When Pb2TiO4 (P42/mbc) is calculated with HSE06 hybrid DFT, the theoretical direct band gap is 2.80 eV. We ran an optimally tuned hybrid (PBE-based, with a spin-orbit correction) on La₂AgPO₂ (P6₃/mmc, No. 194) and found that its theoretical energy difference ΔE_g between the smallest direct and fundamental band gaps using the optimally tuned (OT) hybrid is 0.01 eV. When Ta₃Mo₃S₂ (P4mm, No. 99) (spin-restricted) is calculated with r2SCAN+rVV10, the average volume per atom is 16.5 Å3/atom. When CrV₂O₅ (Cmcm, No. 63) is calculated with r2SCAN meta-GGA, the average volume per atom is 10.9 Å3/atom. We ran r2SCAN meta-GGA on the (010) facet of RbCu₂VSe₂S₂ (Ama2, No. 40) and found that its ionization energy is 4.22 eV. When GdFe15InSi15O48 (P1) is calculated with r2SCAN+U, the theoretical bandgap energy is 2.12 eV. We ran r2SCAN meta-GGA on Mo₂₀FeSi₄₂ (P2, No. 3) and found that its theoretical density is 6.27 g cm⁻³, its energy relative to the most stable decomposition products is 52 meV per atom and its E_coh is 5.38 eV/atom. When Ca₂Bi₂O₇ (Imma, No. 74) is calculated with r2SCAN meta-GGA, the theoretical density is 6.52 g cm⁻³, the energy relative to the most stable decomposition products is -19 meV per atom and the E_coh is 4.46 eV/atom. We ran r2SCAN+U on the (013) facet of Mg₅Mn₂O₈ (Immm, No. 71) (remark: may be polar) and found that its specific surface energy is 1.72 J m-2. We ran r2SCAN+rVV10 on the (118̄) facet of AgCdZnTe₃ (C2/m, No. 12) and found that its specific surface energy is 0.33 J m-2. We ran r2SCAN meta-GGA on Co₅Ni₃ (Cmmm, No. 65) and found that its elastic shear modulus is 75 GPa and its Young's modulus is 201 GPa. When LiV₆O₇ (C2/m, No. 12) is calculated with r2SCAN meta-GGA, the B_0 is 176 GPa.